| compound | symmetry | system | method | remark | result |
|---|---|---|---|---|---|
| extra Mo atom at an interstitial site inside free-standing Janus monolayer MoSSe in the 2H phase | - | - | HSE06 hybrid DFT | - | q at EF = E_VBM + Eg/2 0.00 e; maximum stable charge state 1 e; minimum stable defect charge q_min -1 e |
| ALD surface step NH₃* + O* → NH₂* + OH* on Ru(101̄5) with 8.9 nm⁻² of preadsorbed O | - | periodic surface cell of 1.35 square nanometres | RPBE//rev-vdW-DF2 | the layer rearranges into a higher form than its reference, and a lower one may exist; the search may have missed a lower arrangement of the layer | activation barrier from reactants adsorbed at infinite separation 1.10 eV; Ea of the reverse step, with the products adsorbed apart as the reference 1.58 eV; transition-state energy relative to that on the clean surface, both referenced to the gas phase 1.65 eV |
| amorphous InGaZnO4 | - | O atom (bonded to 2 In, 1 Ga and 1 Zn at 1.94 to 2.32 Å), defect-free, quenched sample 1 | LAK on r2SCAN geometries | such values missed their lab check; a learned potential made the glass | oxygen-17 quadrupolar coupling C_Q -3.12 MHz |
| amorphous In-Ga-Zn oxide (In:Ga:Zn = 3:1:1) | - | O atom (neighbours Zn at 2.10 Å (which has 4 O), In at 2.11 Å (6 O), In at 2.11 Å (5 O); 2.42 Å from the defect) at interstitial H (charge 0; as H on metal; nearest metals Zn at 1.7 Å, Zn at 2.0 Å, In at 2.9 Å, In at 3.0 Å and In at 3.2 Å) | r2SCAN meta-GGA | a learned potential made the glass; the structure isn't a minimum in HSE06; this form is never the stable one in HSE06 | s-orbital spin population in the atom's PAW sphere 0.005 electrons; p contribution to the atom's net spin in its projector augmented-wave (PAW) sphere 0.131 electrons |
| reaction SiHFClI(g) + e⁻ → SiHFCl(g) + I⁻(g) | - | - | ωB97M-V//ωB97X-D3(BJ) | not checked against measurements | thermodynamic threshold (T = 0 K) 0.31 eV |
| amorphous AlF₃ | - | top Al atom (originally bonded to 5 F) carrying 2 acac (the surface has 2 F fewer), in-plane supercell area: 1.39 nm2 | r2SCAN+rVV10 | crowded by its periodic images; one site of one small amorphous model | Bader atomic charge of Al 2.62 e; Σq_Bader over the ligands -1.66 e; Al atom outward displacement 0.15 Å; minimum Al-surface bond length 1.77 Å; residual coordination number of the Al atom to the surface 2 |
| reaction TaCl₅* + AlH₂* → TaCl₄* + AlH₂Cl* on the Al-terminated Al₃Ta(110) surface | - | - | harmonic transition-state theory on RPBE//rev-vdW-DF2 | the program warned about an electronic state | log10 kb (s⁻¹ per site, unit coverages) at 300 °C -1.6 |
| hydroxylated anatase TiO2(001), with 4.7 terminal OH per nm² | - | O atom (in C6H15O3Ti; bonded to C and Ti) of the adsorbed product of the step O-Ti(OiPr)3* + H2O → O-Ti(OH)(OiPr)2* + iPrOH (earlier: Ti(OiPr)4 binds at O-H and loses OiPr as iPrOH), coverage 0.78 per nm² | r2SCAN ΔSCF on r2SCAN+rVV10 geometries | its lab check passed, but had no case like this; the real surface's full reconstruction is left out; the product may have lower forms | O 1s binding energy (referenced to the vacuum level of the adsorbate-free surface, calibrated to one measured line) 536.61 eV; O 1s BE shift from the substrate signal 0.96 eV; initial-state term of ΔEB(O 1s) relative to the substrate line 0.04 eV; O 1s final-state shift vs. the substrate line 0.92 eV |
| gas-phase dissociation SiMe2(NCO) → SiMe2 + NCO | - | - | ωB97M-V//ωB97X-D3(BJ) | not checked against measurements | BDE at 0 K 3.94 eV |
| Mo(110) slab with a single Cu-for-Mo substitution at 2.1 Å depth | - | - | RPBE on rescaled rev-vdW-DF2 geometries | the same calculation in rev-vdW-DF2 missed its lab check on pure metals | energy to replace one molybdenum atom with copper using the elemental solids as reservoirs 1.11 eV; impurity segregation energy, E(this site) − E(same site type 4.4 Å deep) 0.05 eV |
| gas-phase dissociation InMe(NH3) → InMe + NH3 | - | - | B2GP-PLYP-D3(BJ)//ωB97X-D3(BJ) | not checked against measurements | BDE at 0 K 0.32 eV |
| heavily doped GaAs (F-43m) with 1.56% substitution of As by Si ([Si] = 3.4×10²⁰ cm⁻³) | - | neutral dopants in a periodic supercell, undoped r2SCAN lattice parameters, without SOC | TASK on r2SCAN geometries | the same calculation in HSE06 missed its lab check | calculated change in the gap between the host-like VBM and CBM on doping -0.027 eV |
| atomic F adsorbed on α-cristobalite SiO2(101) with 4.9 OCH3 per nm² | - | coverage of 0.61 nm⁻² | ωB97M-V//r2SCAN+rVV10 | not checked against measurements; distant slab atoms move, so it may depend on the cell's size; at best metastable, as a reacted form is lower in r2SCAN+rVV10 | adsorption energy, negative when adsorption is favourable -0.93 eV; ΔE_ads relative to ½ F₂(g) -0.11 eV |
| gas-phase DEA channel CH₂FCF₂ + e⁻ → CF₂ + CH₂F⁻ | - | parent molecule: 1,1,2-trifluoroethyl radical | CCSD(T)//ωB97X-D3(BJ) | not checked against measurements | thermodynamic threshold (T = 0 K) 2.15 eV |
| Ni interstitial impurity inside a free-standing trigonal-prismatic (2H) MoSe₂ monolayer | - | - | HSE06 hybrid DFT | the same atoms are lower as another defect; not checked against measurements | binding energy of the free neutral atom to the sheet (positive if bound) 0.96 eV |
| unmodified copper (100) | - | ordered monolayer of the carboxylic acid C3H6O2 (R-COOH → RCOO* + ½ H2, R = ethyl), grafting density 5.26 molecules/nm², 2 per simulation cell | optB88-vdW on rev-vdW-DF2 geometries | not checked against measurements | energy change per molecule on reaction of the gas with the uncoated surface (negative if energy is released) -1.25 eV |
| wurtzite GaN co-doped with Zn (16.7% of cation sites) and Zr (16.7% of cation sites) | - | unstressed, disorder represented by a single Ga₃₂Zn₈Zr₈N₄₈ quasirandom cell | DFT (PBEsol) | the same calculation in HSE06 missed its lab check | calculated band gap Eg (counting any defect levels) 1.34 eV |
| (Al + F)-doped rutile TiO₂ (8-f.u. cell, 1 Ti replaced with Al, 1 O replaced with F) | - | (110) epilayer, 0% biaxial strain, most stable atomic arrangement identified, sp. gr. Cm | DFT (PBEsol) | not checked against measurements | deformation energy vs. the unstressed lattice 0.0 meV per formula unit; average biaxial stress (+ tensile, − compressive) 0.0 GPa |
| homogeneous gas reaction in which PtCl₂(CO)₂ and AlI₃ swap ligands to yield PtClI(CO)₂ and AlClI₂ | - | - | ωB97M-V//ωB97X-D3(BJ) | not checked against measurements | ΔHr(T = 298 K) -49.0 kJ/mol; reaction Gibbs free energy (T = 100 °C, p = 1 bar) -54.9 kJ/mol; reaction Gibbs free energy (T = 200 °C, p = 1 bar) -56.5 kJ/mol; reaction Gibbs free energy (T = 300 °C, p = 1 bar) -58.1 kJ/mol; reaction Gibbs free energy (T = 400 °C, p = 1 bar) -59.8 kJ/mol |
| free-standing defect-free h-BN monolayer with one Li adatom, at 6% biaxial tensile strain | - | - | r2SCAN+rVV10 | not checked against measurements | trans-sheet penetration energy barrier measured from the as-landed position 3.89 eV |
| the gas-phase reaction Ru(dmpd)2 → Ru(CH3C(CH2)CHC(CH2)CH2) + Hdmpd | - | Hdmpd: 2,4-dimethyl-1,3-pentadiene, dmpd: 2,4-dimethylpentadienyl | PBE0-D3(BJ) | not checked against measurements | ΔHr(T = 298 K) 395.9 kJ/mol; ΔS_rxn (298 K, 1 bar) 245 J/(mol K) |
| TlBi2 | P6/mmm | r2SCAN structure | HSE06 hybrid DFT | without dispersion, so weakly bound layers or chains may lie too far apart; the lattice has imaginary phonons at 295 K in one or more functionals | average Fermi velocity 13.8 ×10⁵ m/s |
| oxidative addition step Ir(acac)(CO)₂ (g) + SiH₂Cl₂ (g) → Ir(SiH₂Cl)(acac)Cl(CO)₂ (g) | - | acac: acetylacetonate | ωB97X-D3(BJ) | - | ΔrS(298 K, 1 bar) -167.4 J/(mol K); zero-point vibrational energy contribution to the heat of reaction 2.0 kJ/mol |
| barium platinum germanide BaPt₄Ge₁₂ | No. 204 | structure optimized with r2SCAN | LAK + Boltzmann transport with a constant mean free path | not checked against measurements | transverse orbital magnetoresistance ratio averaged over three axes for field times mean free path of 100 T nm 5.4 %; transverse orbital magnetoresistance ratio averaged over three axes for field times mean free path of 1000 T nm 120 %; longitudinal orbital MR (three-axis average, field × mean free path = 100 T nm) 2.5 %; longitudinal orbital MR (three-axis average, field × mean free path = 1000 T nm) 34 % |
| a free-standing (001) film of 6 cation layers cut from non-polar orthorhombic (Pbcn) ZrO2 | - | indexed on a 5.0 × 5.6 × 5.2 Å cell, with 2 H2O taken up on each face per 28 Å² cell | r2SCAN+rVV10 | this method missed its lab check; the Pbcn crystal isn't quite a minimum; it may have no barrier to the lower form; only metastable | surface energy per unit area (mean of both faces, relative to the crystal and free H2O at 0 K) -0.21 J m⁻² |
| gaseous GaMe2(CH2SiMe3) | - | name: dimethyl(trimethylsilylmethyl)gallium | B2GP-PLYP-D3(BJ)//ωB97X-D3(BJ) | not checked against measurements | adiabatic IP 8.11 eV |
| otherwise uncovered germanium (001) surface with 2×1 periodicity | - | reaction C(CH3)3* → H* + CH2C(CH3)2(g) (β-hydride elimination; the group's β H atom goes to a surface Ge atom that is two bonds from its site) at the two atoms of one dimer (Ge-C(CH3)3 and Ge-H), 2.56 nm² simulation cell | r2SCAN+rVV10 | not checked against measurements | forward reaction barrier, Ea,fwd 1.91 eV; reverse activation energy from the adsorbed products 1.10 eV |
| CoSi (cobalt monosilicide) | No. 198 | palladium on the cobalt site (Pd_Co) | PBEsol + defect scattering theory | not checked against measurements; only the initial slope, as a whole at.% may add far less; may not be converged with the cell's size | residual resistivity per atomic percent in the dilute limit 54.2 μΩ cm per at.% |
| diamond cubic silicon | No. 227 | boron–chromium complex (B_Si–Crᵢ), q = +1, S = 2, approx. Cs point group | HSE06 hybrid DFT | - | spin population summed over all B atoms -0.01 electrons; spin population summed over all Cr atoms 3.46 electrons; spin population summed over all Si atoms 0.54 electrons |
| Lu-doped polar orthorhombic Hf₀.₅Zr₀.₅O₂ (Pca2₁) with Lu on 6.25% of cation sites and charge-compensating vacancies on 1.56% of O sites | - | cell relaxed to zero stress, single Hf₁₅Zr₁₅Lu₂O₆₃ SQS, all units switched together through Pbcm, oxygen penetrating the cation planes | DFT-LDA | not checked against measurements | ΔEsw (switching barrier) 150.9 meV per formula unit; total energy change on polarization reversal with the dopant configuration frozen 2.7 meV per formula unit; ferroelectric polarization Ps along c, half of the total reversal 2P_s 66.3 μC/cm2 |
| non-crystalline In–Ga–Zn oxide with [In]:[Ga]:[Zn] = 4:2:3 | - | 24 Zn atoms, quenched, defect-free, sample ID 1 | LAK on r2SCAN geometries | such values missed their lab check; a learned potential made the glass | average absolute nuclear quadrupole coupling constant C_Q of ⁶⁷Zn across all sites 19.9 MHz; site-averaged magnitude of the ⁶⁷Zn NMR quadrupolar coupling C_Q (18 sites with 4 O in the first coordination shell) 19.8 MHz; site-averaged magnitude of the ⁶⁷Zn NMR quadrupolar coupling C_Q (5 sites with 5 O in the first coordination shell) 13.7 MHz |
| GaAs (gallium arsenide) | No. 216 | tensile axis ∥ [110], all other σij = 0 | r2SCAN meta-GGA | - | lateral strain normal to both the tensile axis and [001] at 15% elongation 0.1 %; lateral strain normal to both the tensile axis and [001] at 17.5% elongation 0.2 %; lateral strain normal to both the tensile axis and [001] at 20% elongation 0.4 %; lateral strain normal to both the tensile axis and [001] at 22.5% elongation 0.4 %; lateral strain normal to both the tensile axis and [001] at 25% elongation 0.5 %; lateral strain normal to both the tensile axis and [001] at 27.5% elongation 0.5 % |